{"compound": "monoclinic HfO₂", "system": "silicon incorporated on the hafnium sublattice complexed with a vacant hafnium site, charge -3, spin 1/2, about C1 symmetry, nucleus: Hf with 7 O at 2.04 to 2.24 Å, 2.21 Å from the atom with the most spin", "method": "DD-PBE0 on HSE06 geometries", "remark": "the isotropic part lacks core polarization", "isotropic ¹⁷⁷Hf hyperfine coupling a [MHz]": -17.7, "axial ¹⁷⁷Hf hyperfine coupling b (A∥ = a + 2b) [MHz]": -0.64}